the reaction Ir(C2H4)2Cp(g) + 18 HCOOH(g) → Ir(s) + 27 CO(g) + 31/2 H2(g) + 9 H2O(g)
functional: ωB97M(2) with measured sublimation enthalpies
remark: the same calculation in ωB97M-V missed its lab check
ΔrH(298 K): 15.99 eV

gas-phase reaction La(iPr-fmd)3 + H2O → La(OH)(iPr-fmd)2 + HiPr-fmd, iPr-fmd: N,N'-diisopropylformamidinato
functional: r2SCAN-D4//PBE0-D3(BJ)
remark: not checked against measurements; the saddle lies below the separated products; the reactants first form a complex; the barrier from the reactants' complex may be much higher
one-step barrier height in enthalpy at 298 K with respect to the free reactants: -69.8 kJ/mol

tetragonal (P42/nmc) Hf0.5Zr0.5O2 doped with Sn on 6.25% of the cation sites, plus uncompensated vacancies on 1.56% of the O sites, stress-free, one quasi-random Hf15Zr15Sn2O63 cell
functional: r²SCAN
remark: not checked against measurements; the tetragonal cell is distorted, and is tetragonal only on average
mean electronic dielectric constant: 4.94

elementary step CHNH* → CNH* + H* over the silicon-terminated (021) facet of C49-phase TiSi2 (axis convention a < c < b)
functional: RPBE//rev-vdW-DF2
remark: not checked against measurements
ΔE of reaction with adsorbates at infinite separation: 0.47 eV

oxygen vacancy with incorporated hydrogen near the interface of amorphous SiO2 on amorphous InGaZnO4, model 2, 0.5 Å into the amorphous InGaZnO4 from interface 1
functional: HSE06
remark: one site in one model
spin-only total magnetic moment of the supercell, charge state +1: 0.00 μB
d_min of the H atom (bond to Si, q = +1): 1.481 Å
q_IAO(H), charge state +1: -0.22 e

Co(0001) with an adlayer of C atoms, 0.85 nm² cell
functional: r2SCAN+rVV10//rev-vdW-DF2
remark: not checked against measurements; the surface itself rearranges; lies above a mixture of thinner and denser layers in rev-vdW-DF2; its magnetic state may differ from rev-vdW-DF2's
E_f per adsorbate at 7.1 nm⁻² (average, referenced to CH4(g) and H2(g)): 2.29 eV
E_f per adsorbate at 9.4 nm⁻² (average, referenced to CH4(g) and H2(g)): 2.17 eV

periclase (magnesium oxide), substitutional technetium on the magnesium site, in its lowest form at each charge
functional: r²SCAN
remark: the supercell may bias an open shell's anisotropy; not checked against measurements
lowest principal value of the force dipole tensor at defect charge q = 0 (positive when it dilates the crystal): 2.6 eV
intermediate eigenvalue of the elastic dipole tensor in charge state 0 (positive for lattice expansion): 2.6 eV
largest principal value of the elastic dipole tensor in charge state 0 (positive for lattice expansion): 4.6 eV

P_In near the HfO2/In-terminated InP(001) interface, 3.6 Å into the InP from interface 1, the upper cation-terminated (001) face of InP against HfO2, at a site bonded to 4 P
functional: HISS
remark: one site in one model; shallow levels aren't counted; includes a wider rearrangement of the stack; its depth differs with its charge
stable charge state at the VBM of InP: 2 e
q (EF at InP CBM): 0.00 e

amorphous Si3N4 with 4.3×10¹⁴ cm⁻² NH2 and 4.3×10¹⁴ cm⁻² NH, reaction N-H* + Hf(NMe2)4 → N-Hf(NMe2)3* + HNMe2 (Hf(NMe2)4 = tetrakis(dimethylamido)hafnium) at a full inhibitor layer of acetic acid (bound by AcOH + NH2* → C2H3O2* + NH3; 4.3 per nm²), less one molecule per cell,, 1.16 nm² cell, gas at 10 Pa
functional: transition-state theory on ωB97M-V//r2SCAN+rVV10
remark: not checked against measurements; its edge-sharing tetrahedra may be unusually reactive; one patch of a glass that a learned potential made; the slab has a lower form; with estimated vibrations
log10(net TOF / s⁻¹) at 150 °C, without competing reactions: -5.2
log10(net TOF / s⁻¹) at 250 °C, without competing reactions: -5.2
log10(net TOF / s⁻¹) at 350 °C, without competing reactions: -5.1

amorphous InGaZnO4 (cooled at 3 K/ps), Zn atom (neighbours O at 1.96, 2.02 and 2.03 Å; H at 1.61 Å; nearest metal Zn at 2.65 Å; 1.61 Å from the defect) at an O vacancy holding one H (charge -1; as H on metal; the missing O was bonded to 2 In, 1 Ga and 1 Zn; nearest metals In at 1.3 Å, In at 2.1 Å, Ga at 2.3 Å, Zn at 2.7 Å and Ga at 3.4 Å)
functional: r2SCAN ΔSCF
remark: not checked against measurements; a learned potential made the glass; metals trap two of the electrons, and in HSE06 such forms are almost never as stable as charge +1; without the cell's charged background, about 0.2 eV higher per unit of positive charge
Zn 2p BE shift vs. mean Zn BE of the defect-free film: 0.25 eV

a-In–Ga–Zn–O with cation ratio In:Ga:Zn = 2:1:3, In atom (with a share of the trapped electrons; neighbours O at 2.05, 2.27, 2.29 and 2.58 Å; nearest metal Zn at 2.59 Å; 4.78 Å from the defect) at an O vacancy holding one H (charge -1; as H on metal; the missing O was bonded to 2 In and 2 Zn; nearest metals Zn at 1.9 Å, In at 1.9 Å, Zn at 2.3 Å, In at 2.6 Å and Zn at 3.7 Å)
functional: r²SCAN
remark: not checked against measurements; a learned potential made the glass; it may ionize in a larger cell; metals trap two of the electrons, and in HSE06 such forms are almost never as stable as charge +1; without the cell's charged background, about 0.2 eV higher per unit of positive charge; with the core hole its sign may differ
initial-state chemical shift of the In 1s binding energy from its mean in the defect-free film: 0.16 eV
initial-state In 1s core-level binding energy shift relative to the same atom in the defect-free structure: 0.26 eV

e + NCl2Br → Br + NCl2+ + 2e (dissociative ionization, gas phase)
functional: B2GP-PLYP-D3(BJ)//ωB97X-D3(BJ)
remark: not checked against measurements
0 K thermochemical limit for the reaction: 11.00 eV

methylated amorphous SiO2 with 2.8 Si-CH3/nm² and 1.4 OH/nm² (model of SiOCH), reaction O-H* + HfCp(OMe)3 → O-Hf(OMe)3* + CpH (HfCp(OMe)3 = (cyclopentadienyl)trimethoxohafnium), 1.45 nm² cell
functional: ωB97M-V//r2SCAN+rVV10
remark: r2SCAN+rVV10 missed its lab check on barriers; one patch of a glass that a learned potential made; the slab may have a lower form
reaction barrier from the adsorbed state: 1.24 eV
apparent activation energy relative to the separated reactants: 0.00 eV

polar dissociation of gaseous TaCl4(NC4H8) under electron impact (negative ion: TaCl4⁻, positive ion: rearranged NC4H8⁺), ligand: pyrrolidino
functional: B2GP-PLYP-D3(BJ)//ωB97X-D3(BJ)
remark: not checked against measurements; a ground state's spin is unsure
0 K thermochemical limit for the reaction: 7.04 eV

hydroxylated monoclinic HfO2(-111), with 2.3 terminal OH and 2.3 bridging OH per nm², reaction O-H* + HfCl4 → O-HfCl3* + HCl, 1.31 nm² cell, gas at 10 Pa
functional: transition-state theory on r2SCAN+rVV10
remark: this method missed its lab check on sticking probabilities; the saddle may be that of another motion; with estimated vibrations
Arrhenius activation energy of the reaction from the adsorbed state at 250 °C: 0.52 eV
log10 of the frequency factor for reaction of the adsorbed molecule in s⁻¹ at 250 °C: 12.4
decadic logarithm of the rate coefficient in s⁻¹ for reaction out of the adsorbed state at 250 °C: 7.4
log10(k_rev/s⁻¹) at 250 °C: 12.7
log10 of the reaction probability per impingement at T = 250 °C: 0.0

the reaction N2O* → NO* + N* on Ni(111)
functional: harmonic transition-state theory on RPBE//rev-vdW-DF2
remark: the reactant is unbound in this method, so this means little
log10(kf/s⁻¹) at 200 °C: 10.5
log10(kf/s⁻¹) at 300 °C: 11.0
log10(kf/s⁻¹) at 400 °C: 11.4

3C-silicon carbide, substitutional rhodium on the carbon site, charge +1, no free-carrier scattering, 1e20 defects/cm³
functional: HSE06 (partly with r2SCAN force constants) + T-matrix and Boltzmann transport
remark: the same calculation in r2SCAN missed its lab check on dopants that give free carriers; the defect's scattering is probably a little low; from a small supercell, whose images affect the defect strongly
defect contribution to the mean phonon scattering rate at 2 THz: 4.0 ns⁻¹
defect contribution to the mean phonon scattering rate at 3 THz: 370 ns⁻¹
defect contribution to the mean phonon scattering rate at 4 THz: 18 ns⁻¹
defect contribution to the mean phonon scattering rate at 6 THz: 32 ns⁻¹
defect contribution to the mean phonon scattering rate at 8 THz: 100 ns⁻¹
defect contribution to the mean phonon scattering rate at 12 THz: 110 ns⁻¹

a regular Ge-Ge bond near the interface of nitrided GeO2 on Ge(001), 1.1 Å into the Ge from interface 2, total charge 0, reaction: among the atoms of Ge-Ge + HF, a step that breaks Ge-Ge and F-H and forms Ge-H, Ge-H and Ge-F
functional: r²SCAN
remark: one path at one site in one model; not checked against measurements
ΔE_rxn: 0.56 eV

diamond cubic silicon, gold interstitial, charge +1, no free-carrier scattering, 1e20 defects/cm³
functional: r2SCAN + T-matrix and Boltzmann transport
remark: this method missed its lab check on dopants that give free carriers; rough, as an atom is too loosely held to be harmonic
avg. phonon-defect scattering rate (ΔIFC only, f = 1 THz): 0.056 ns⁻¹
avg. phonon-defect scattering rate (ΔIFC only, f = 1.5 THz): 0.31 ns⁻¹
avg. phonon-defect scattering rate (ΔIFC only, f = 2 THz): 1.2 ns⁻¹
avg. phonon-defect scattering rate (ΔIFC only, f = 3 THz): 18 ns⁻¹
avg. phonon-defect scattering rate (ΔIFC only, f = 4 THz): 120 ns⁻¹
avg. phonon-defect scattering rate (ΔIFC only, f = 6 THz): 170 ns⁻¹

monoclinic gallium oxide (Ga2O3) in C2/m, β-gallia-type structure, axes b < c < a, β = 104°, in tension along [10-1], other stresses relaxed
functional: r²SCAN
remark: not checked against measurements; in r2SCAN an instability sets in before the peak
critical engineering strain εc at peak tensile stress: 10 %

polar orthorhombic (Pca21) HfO2 with Tm on 12.5% of the cation sites and compensating vacancies on 3.12% of the O sites, stress-free, one quasi-random Hf28Tm4O62 cell
functional: r2SCAN+rVV10
effective coordination number of Tm: 6.8
mean bond length around Tm: 2.268 Å
effective coordination number of Hf: 6.5
mean bond length around Hf: 2.124 Å
effective coordination number of O: 3.4
mean bond length around O: 2.135 Å

bare α-Al2O3(0001), Zr atom (bonded to 4 N, and to 3 O of the surface) of intact adsorbed Zr(NMe2)4, coverage 0.73 per nm²
functional: PBEsol ΔSCF on r2SCAN+rVV10 geometries
remark: not checked against measurements; less sure for a transition metal in a compound
core-level Zr 3d5/2 binding-energy shift (relative to Zr bonded to 4 N in gaseous Zr(NMe2)4): 1.69 eV

the gas-phase dissociative electron attachment e⁻ + SbH2Et → SbHEt⁻ + H
functional: r2SCAN-D4//ωB97X-D3(BJ)
remark: not checked against measurements
0 K thermochemical limit for the reaction: 1.66 eV

cyclo[CCH(O)CH2CHCHCH](ads) + O(ads) → cyclo[CCH(O)CHCHCHCH](ads) + OH(ads) on Ru(10-11)
functional: RPBE//rev-vdW-DF2
remark: a much lower path may exist
Ea relative to separately adsorbed reactants: 1.66 eV

zinc-blende AlP in F-43m, vacancy on P's site, charge +3, no free-carrier scattering, 1e20 defects/cm³
functional: r2SCAN + T-matrix and Boltzmann transport
remark: this method missed its lab check on dopants that give free carriers; the defect's scattering is probably a little low; a lower structure may have been missed; this charge state may not be the stable one
defect contribution to the mean phonon scattering rate at 1 THz: 0.80 ns⁻¹
defect contribution to the mean phonon scattering rate at 1.5 THz: 4.6 ns⁻¹
defect contribution to the mean phonon scattering rate at 2 THz: 17 ns⁻¹
defect contribution to the mean phonon scattering rate at 3 THz: 130 ns⁻¹
defect contribution to the mean phonon scattering rate at 4 THz: 190 ns⁻¹
defect contribution to the mean phonon scattering rate at 6 THz: 140 ns⁻¹

CH3CC adsorbed on Si-terminated CoSi2(111)
functional: r2SCAN+rVV10//rev-vdW-DF2
remark: the same calculation in rev-vdW-DF2 missed its lab check
formation energy ΔEf with respect to gaseous CH4 and H2: 3.91 eV

H:Si0.5Ge0.5(100)-2×1 with both atoms of every dimer singly H-terminated, band of the bend of GeH bonded to two Ge and Si (mixed with the bend of GeH bonded to Ge and two Si; 2 modes per cell), 1.2 nm² cell
functional: r2SCAN+rVV10
remark: one random arrangement of the alloy
intensity-weighted mean harmonic frequency: 557 cm-1
harmonic frequency ω of the deuterated analog (D for H): 400 cm-1

bare W(110) slab, MoO2Cl2 adsorbed on a full inhibitor layer of dichlorodimethylsilane (bound by SiMe2Cl2 → SiC2H6* + 2 Cl*; 2.0 per nm²), 1.48 nm² cell, gas at 10 Pa
functional: transition-state theory on rev-vdW-DF2//r2SCAN+rVV10
remark: not checked against measurements; the inhibitors move aside, over an unknown barrier; with estimated vibrations
log10 of the equilibrium fractional coverage by the intact molecule at 400 °C, ignoring reactions: 0.0

undercoordinated Si atom (two bonds to O, one to Si, one dangling) near the boundary between SiO2 and the (110) surface of Si0.75Ge0.25 strained to a Si substrate, 1.4 Å into the amorphous SiO2 from interface 1, total charge 0, reaction: Si• + NH3 → Si-NH2 + H
functional: HISS
remark: one path at one site in one model; the released atom ends up bonded, not free; an end point may not be fully relaxed; the path dips below its end; not checked against measurements
ΔE_rxn: -0.42 eV

non-crystalline In-Ga oxide of metal composition In:Ga = 1:1, In atom (bonded to 5 O and 1 H; to 6 O without the defect; 1.96 Å from the defect) at an O vacancy holding one H (charge +1; as H on metal; the missing O was bonded to 3 In and 1 Ga; nearest metals Ga at 1.9 Å, In at 2.2 Å, In at 2.5 Å, In at 2.8 Å and In at 3.2 Å)
functional: LAK on r2SCAN geometries
remark: such values missed their lab check, which had only other elements; a learned potential made the glass
nuclear quadrupole interaction constant C_Q(¹¹⁵In): -285 MHz

C2H6 adsorbed on hydroxylated monoclinic ZrO2(-111), with 4.5 bridging OH per nm², coverage 0.75 per nm², intact
functional: RPBE-D3//r2SCAN+rVV10
remark: not checked against measurements
ΔE_ads (negative means binding): -0.35 eV

gaseous ZrCp2Cl⁺, singlet, cation of: chlorobis(cyclopentadienyl)zirconium
functional: ωB97X-D3(BJ)
Zr Hirshfeld charge: 0.67 e
net charge on each Cp ligand from Hirshfeld population analysis: 0.25 e
Cl Hirshfeld charge: -0.17 e